First-principles data

compound  space group  system  method  remark  result
ZnCd2CuO4  #156  -  DFT-PBEsol  -  density of states within about 0.2 eV of the Fermi level 0.470 states/eV per atom; spin polarisation near the Fermi level -53.13 %; largest spin moment on one atom 0.313 μB
Ge3Si2C  P3m1  -1.5% biaxial strain in the (0001) plane  AM05  -  density of states within about 0.2 eV of the Fermi level 0.117 states/eV per atom; energy relative to the unstrained cell 5.148 meV/atom; mean in-plane stress, positive in tension -2.820 GPa
ZrVC2  R-3m  -  DFT-PBEsol  -  density of states within about 0.2 eV of the Fermi level 0.453 states/eV per atom; mean Fermi velocity 3.954 10⁵ m/s
LiPdIn2  Fm-3m  -  vdW-DF  -  density of states within about 0.2 eV of the Fermi level 0.308 states/eV per atom; mean Fermi velocity 10.79 10⁵ m/s; shear modulus (Hill average) 17.99 GPa; Young's modulus (Hill average) 48.41 GPa; elastic constant C11 61.28 GPa; elastic constant C12 47.67 GPa
Sn2AuCu2Ag  #107  at p = 1.5 GPa  DFT-PBE  -  density of states within about 0.2 eV of the Fermi level 0.334 states/eV per atom
VTa5C4  #164  -  DFT-PBEsol  -  density of states within about 0.2 eV of the Fermi level 0.638 states/eV per atom
TaN  #189  -  SCAN  -  density of states within about 0.2 eV of the Fermi level 0.089 states/eV per atom
Hg2AsF  #166  at p = 10 GPa  DFT-PBEsol  -  density of states within about 0.2 eV of the Fermi level 0.255 states/eV per atom; mean Fermi velocity 6.936 10⁵ m/s
FeCo2Ni  P4/mmm  +2% uniaxial strain along [100], other dimensions held  DFT (LDA)  doubtful  density of states within about 0.2 eV of the Fermi level 1.055 states/eV per atom
hexagonal NiS  -  uniaxial strain ε = -1% along [1-100]  DFT-PBEsol  -  density of states within about 0.2 eV of the Fermi level 0.615 states/eV per atom; energy relative to the unstrained cell 0.323 meV/atom; uniaxial stress, positive in tension -0.835 GPa
AuIrNdSi3  #187  -  LAK  -  density of states within about 0.2 eV of the Fermi level 0.880 states/eV per atom; spin polarisation near the Fermi level 63.25 %; largest spin moment on one atom 3.116 μB
Zr3N  #182  with the lattice vectors of Zr3C  DFT-PBE  -  density of states within about 0.2 eV of the Fermi level 0.631 states/eV per atom
SnNiCu2  #216  -  DFT-r2SCAN  -  density of states within about 0.2 eV of the Fermi level 0.358 states/eV per atom; mean Fermi velocity 9.015 10⁵ m/s
HfSnSe4  -  sheet  DFT-PBE  -  density of states within about 0.2 eV of the Fermi level 0.199 states/eV per atom
TaZrC2  #123  +6.75% [001]/[110] shear strain  DFT-PBEsol  -  density of states within about 0.2 eV of the Fermi level 0.283 states/eV per atom; mean Fermi velocity 7.373 10⁵ m/s; energy relative to the unstrained cell 29.51 meV/atom; shear stress 12.14 GPa
PbNi3SnS2  R-3m  +2.4% biaxial strain in the (0001) plane, other dimensions held  RPBE  -  density of states within about 0.2 eV of the Fermi level 0.478 states/eV per atom; energy relative to the unstrained cell 7.483 meV/atom; mean in-plane stress, positive in tension 2.697 GPa